Calculated properties

compound & space group & case & functional & atomic volume [Å³/atom] \\
\hline
Cd2ZnS3 & C2 & (001)-plane biaxial strain: +1% & PET-OMat-S+D3(BJ) (machine-learned potential) & 23.3 \\